compound  system  method  remark  standard Gibbs free energy change at 25 °C [kJ/mol]
the aqueous conversion of [Ga(C5H8NO2)(H2O)4]²⁺ (octahedral, singlet, ligand bound by 1 amine N and 1 carboxyl O) to [Ga(C5H9NO2)(OH)(H2O)3]²⁺ (trigonal bipyramidal, singlet, ligand bound by 1 carboxyl O, protonated at amine N)  balanced by liquid water; ligand, in any protonation state: L-prolinate  r²SCAN-D4/SMD//B3LYP-D4 with no outer waters  not checked against measurements  9.7